Q: What does HSE06 give for Cu2Co2TiSnSe8 in C2/m?
A: The average volume per atom is 20.2 Å^3/atom.

Q: What does PBEsol give for the (11-20) surface plane of rhombohedral Ti2WMoC4 in R3m, rhombohedral (7.6 Å thick layer) (remark: doubtful: the cell isn't fully relaxed)?
A: The calculated E_g is 0.00 eV.

Q: What does HSE06 give for the (10-10) surface plane of hexagonal PtAg5 in P-62m, hexagonal (17.0 Å thick layer)?
A: The calculated E_g is 0.00 eV.

Q: What does MACE-MPA-0 (machine-learned potential) give for Ga substituting for Fe in L12 Fe3Pt in Pm-3m (1 in 24)?
A: The substitution energy is -0.77 eV.

Q: What does r2SCAN give for Nb2WTiO8 in Cmmm?
A: The average volume per atom is 11.3 Å^3/atom.

Task: estimate the HSE06 result for tetragonal SrCuGe in I4_1md, tetragonal.
Answer: DOS near E_F (about ±0.2 eV) 0.362 states/eV per atom

Q: What does r2SCAN give for orthorhombic LiScRu2O6 in Pmc2_1, orthorhombic?
A: The DOS near E_F (about ±0.4 eV) is 0.641 states/eV per atom.

Task: estimate the PBEsol result for a neutral missing Cu atom (v_{Cu}) in tetragonal NbRh2Cu in P4/mmm, tetragonal (32-atom simulation cell).
Answer: DOS near E_F (about ±0.4 eV) 0.305 states/eV per atom

Task: estimate the r2SCAN result for the (11-20) surface plane of rhombohedral SrMg2Rh in R3m, rhombohedral (9.2 Å thick layer).
Answer: work function Φ 3.21 eV

Task: estimate the HSEsol result for calcium-intercalated graphite (CaC6).
Answer: calculated E_g 0.00 eV
When CaC6 (R-3m) is measured, the band gap is 0 eV (a metal, no gap).

Q: What does PBEsol give for trigonal Sn3Sb2Se6 in P-31m, trigonal (remark: without LO-TO splitting)?
A: The ω_max(Γ) is 175 cm^-1.

Task: estimate the rVV10 result for a sheet of Ge2Si3C5 in Imm2 (2 layers) (remark: doubtful).
Answer: energy of cleavage 0.48 J/m2